N12 predicts that tetragonal cesium rubidium potassium hydride (CsRb₂KH₄) (space group P4/mmm, #123) has a volume of 27.5 Å³/atom. revPBE0+SOC gives monoclinic beryllium copper gallium telluride (BeCuGaTe₃) (space group Cm, #8) a calculated smallest direct gap of 2.070 eV. sX-LDA gives trigonal CdZn₅S₃Te₃ (space group P3m1, #156) a calculated band gap of 0.27 eV. DFT (PBEsol) gives tetragonal intermetallic HfTa₃Nb₂Au₂ (space group I4mm, #107) a bulk modulus of 189 GPa.